First-principles data

Task: estimate the r2SCAN ΔSCF result for an In atom (neighbours O at 2.13, 2.16, 2.20, 2.25 and 2.28 Å; H at 1.78 Å; nearest metal In at 3.21 Å; 1.78 Å from the defect) at an O vacancy holding two H (charge 0; as two H on metals; the missing O was bonded to 3 In; nearest metals In at 2.1 Å, In at 2.2 Å, In at 2.2 Å, In at 3.0 Å and In at 3.4 Å) in amorphous indium gallium zinc oxide with an atomic ratio of In:Ga:Zn = 4:1:1 (remark: not checked against measurements; a learned potential made the glass).
Answer: In 3d XPS binding energy shift vs. the mean over In atoms in the defect-free film -0.13 eV

Q: What does r2SCAN on r2SCAN+rVV10 geometries give for one Ne atom in LaAlO₃ in non-crystalline form (at one cell's bottleneck, in a ring of 2 Al, 2 La and 4 O atoms, centred 1.82 Å from the nearest atom of the undisturbed glass, closest contact Ne to O 2.22 Å) (remark: not checked against measurements; a learned potential made the glass)?
A: The gas permeation barrier, taken as the maximum insertion energy along the easiest path through the glass with respect to the free gas is 1.78 eV and the percolation barrier for diffusion through the glass, measured from the deepest site is 1.53 eV.

Q: What does LAK on r2SCAN geometries give for a Zn atom (bonded to 5 O; 3.30 Å from the defect) at interstitial H (charge -1; as H on metal; nearest metals Zn at 1.7 Å, Zn at 1.7 Å, Zn at 1.7 Å, Zn at 3.3 Å and Zn at 3.4 Å) in amorphous In-Zn mixed oxide with a molar In-to-Zn ratio of 1:5 (remark: such values missed their lab check; a learned potential made the glass; usually not the lowest form at this charge; the sign means little, as η is near 1)?
A: The zinc-67 quadrupolar coupling C_Q is -8.1 MHz.

Task: estimate the r2SCAN-D4/SMD//B3LYP-D4 with no outer waters result for the aqueous equilibrium [Sn(C2H8NO)(OH)(H2O)3]²⁺ + C2H7NO ⇌ [Sn(C2H8NO)2(OH)2]²⁺ + 2 H2O (ligand, in any protonation state: ethanolamine) (remark: the same calculation in ωB97M-V/SMD missed its lab check; the method's mean absolute error on like measurements is 10.1 log units).
Answer: log K for binding at 25 °C 7.7

Task: estimate the r2SCAN on r2SCAN+rVV10 geometries result for a B atom (in BCl2; bonded to 2 Cl, and to 3 Ta of the surface) of the adsorbed product of the step BCl3 → BCl2* + Cl* on adsorbate-free Ta(110) (surface concentration Γ = 0.81 nm⁻²) (remark: the product may have lower forms).
Answer: atoms-in-molecules (AIM) charge on B in the ground state 0.30 e, Bader charge of B with the core hole (hole charge included) -0.55 e and Bader electron gain ΔN of the adsorbate in response to core ionization (overestimates the transferred charge) 1.13

Task: estimate the r2SCAN+rVV10 result for the etch step (*O)SiF3 + CF3(g) → *O• + SiF3(CF3)(g) (CF3• breaking the last Si-O back bond, from the Si side; once the site has reacted with 2 HF) on α-cristobalite SiO2(101) with 4.9 F per nm² (1.63 nm² cell) (remark: so low a frequency is only rough).
Answer: TS imag. freq. (lower limit) 165 1/cm

Q: What does LDA give for monoclinic (P21/c) HfO2 with uncompensated vacancies on 3.12% of the O sites (clamped to the polar phase's (111) plane at +2% biaxial strain, in its own lowest orientation, Hf32O62 cell) (remark: not checked against measurements)?
A: The energy difference from the polar Pca2_1 film, E − E_film(Pca2_1) is -12.7 meV per formula unit.

Task: estimate the r2SCAN+rVV10//rev-vdW-DF2 result for an adlayer of atomic Cu on Al/Cu-terminated θ-CuAl2(101) (1.41 nm² cell) (remark: not checked against measurements; the surface itself rearranges).
Answer: E_form per adsorbate (mean, 6.4 nm⁻², μ_Cu = bulk Cu) -0.15 eV and E_form per adsorbate (mean, 23.4 nm⁻², μ_Cu = bulk Cu) 0.09 eV

Q: What does DD-PBE0 on HSE06 geometries give for the titanium-lanthanum pair (Ti_Hf–La_Zr) in ordered Hf₀.₅Zr₀.₅O₂ in Pc, #7 (polar orthorhombic phase, Hf and Zr in alternate (001) planes, charge 0, spin 1/2, about C1 symmetry, nucleus: La with 8 O at 2.31 to 2.82 Å, part of the defect, 4.44 Å from the atom with the most spin) (remark: a lower, rearranged state exists)?
A: The site spin magnetisation (Voronoi-cell integration) is 0.018 electrons.

Task: estimate the rev-vdW-DF2 result for interstitial nitrogen in the subsurface region of stepped Mo(321) (N adlayer at 10.8 at./nm² (6 at./cell), most weakly held atom buried at its energetically preferred site no more than 2.15 Å down, rest of the layer still on the surface) (remark: metastable, as a structure with another adatom moved lies lower).
Answer: N local vibrational mode (LVM) frequency, lowest of three, host frozen 442 1/cm, N vib. freq. (fixed host, 2nd highest of 3 modes) 514 1/cm and largest of the three nitrogen vibration frequencies in the rigid-lattice approximation 727 1/cm

Task: estimate the r2SCAN on HSE06 geometries result for the vacancy-gallium pair (V_Si–Ga_Si) in zinc-blende Si₀.₅Ge₀.₅ (an ordered alloy, charge 0, spin 1/2, about C1 symmetry, nucleus: Si with 4 Ge at 2.38 to 2.40 Å, 2.4 Å from the atom with the most spin) (remark: the isotropic part lacks core polarization).
Answer: ²⁹Si isotropic hf coupling (Axx + Ayy + Azz)/3 -11.0 MHz and silicon-29 dipolar hyperfine coupling constant (A∥ − A_iso)/2 -4.07 MHz

Q: What does r2SCAN give for an In atom (bonded to 5 O; 2.96 Å from the defect) at an O vacancy (charge 0; the missing O was bonded to 3 In and 1 Zn; nearest metals In at 2.0 Å, In at 2.1 Å, In at 2.5 Å, Zn at 2.8 Å and In at 3.0 Å) in amorphous In-Zn mixed oxide with a molar In-to-Zn ratio of 2:1 (remark: not checked against measurements; a learned potential made the glass; it may ionize in a larger cell; with the core hole its sign may differ)?
A: The In 1s binding energy shift in the initial-state approximation, relative to the In mean in the pristine film is 0.34 eV and the initial-state In 1s core-level binding energy shift relative to the same atom in the defect-free structure is -0.04 eV.

Q: What does r2SCAN+rVV10//rev-vdW-DF2 give for Al(CH3CH(CH2)CH3)3 adsorbed on Al/Ni-terminated NiAl(110) precovered with 3.0 (EtCp) per nm² (1.64 nm² surface supercell) (remark: the same calculation in rev-vdW-DF2 missed its lab check on clean surfaces; an adsorbed state may be short-lived; it binds differently on the clean surface)?
A: The adsorption energy penalty vs. the clean surface (positive = weaker binding) is 0.43 eV.

Task: estimate the RPBE on rescaled r2SCAN geometries result for migration of the argon interstitial in Pt in Fm3̄m, #225 (stable configuration: substitutional Ar on the Pt sublattice plus the ejected Pt atom) (remark: not checked against measurements; run without spin, though r2SCAN would give the crystal moments; the small cell strains the interstitial, raising its energy; the small cell strains the saddle, raising its energy; the barrier differs much at the rougher settings that chose the path; reaching this path from the most stable site may cost more).
Answer: 3D migration energy barrier Em without zero-point correction 0.91 eV and activation energy for three-dimensional migration including r2SCAN zero-point energy 0.90 eV

Task: estimate the PBEsol (partly with r2SCAN force constants) + T-matrix result for substitutional cadmium (Cd_C) in C in Fd3̄m, #227 (charge state +1, 3 unpaired electrons) (remark: not checked against measurements; leaves out scattering by the defect's spin or reorientation; from a small supercell, whose images affect the defect strongly).
Answer: lowest phonon scattering resonance frequency (sharp or broad) from phase-shift analysis 5.2 THz

Task: estimate the harmonic transition-state theory on r2SCAN+rVV10//rev-vdW-DF2 result for TaI₅* → TaI₄* + I* on Al-terminated Al₃Ta(110) with 17.2 Al/nm² preadsorbed (1.4 nm² surface supercell) (remark: the same calculation in rev-vdW-DF2 missed its lab check on clean surfaces' barriers; may be too fast, as any rise to the separated fragments isn't counted).
Answer: base-10 logarithm of the reactive sticking coefficient at 300 °C 0.0